Q: What does DFT (r2SCAN) give for the Ir2Si-terminated MnP-type IrSi(101) / 7 atomic planes of Ta-terminated rock-salt TaN(111) / Ir2Si-terminated MnP-type IrSi(101) junction (written from the bottom layer up, lattice-matched with 4:12:4 surface cells, strains up to 3.1%, close-packed rows misoriented by 13° at the lower interface and 13° at the upper, upper lead in the same crystal orientation as the lower) (remark: an idealized interface; a layer is distorted or partly rebuilt; a lower structure may exist)?
A: The net Bader charge on the lower IrSi per unit interface area is -7.0 e/nm², the net Bader charge per unit area of the TaN is 14.0 e/nm² and the Bader net charge per unit area, upper IrSi is -7.0 e/nm².